## Al4Ca (I4/mmm), 0.2 at.% excess Al
PBEsol + dilute-defect thermodynamics results
remark: the same calculation in r2SCAN missed its lab check on diffusion in compounds; a lower path may exist
effective activation energy at 300 °C of diffusion by the Ca interstitial, formation plus migration (along c): 5.21 eV